Computed values

compound & case & functional & remark & initial-state contribution to the Ga 1s binding energy shift from the average over Ga atoms in the defect-free film [eV] & initial-state Ga 1s core-level shift (CLS) from the same atom's binding energy in the pristine structure [eV] \\
\hline
InGaZnO$_4$ in a low-density amorphous state at 5.53 g/cm³ & Ga atom (bonded to 4 O; 3.42 Å from the defect) (the higher in shift of 2 such) at interstitial H (charge +1; as a hydroxyl; nearest metals Ga at 2.3 Å, Zn at 2.6 Å, Zn at 2.7 Å, Ga at 2.9 Å and In at 3.1 Å) & r2SCAN meta-GGA & not checked against measurements; a learned potential made the glass; without the cell's charged background, about 0.2 eV higher per unit of positive charge; with the core hole its sign may differ & 0.44 & 0.06 \\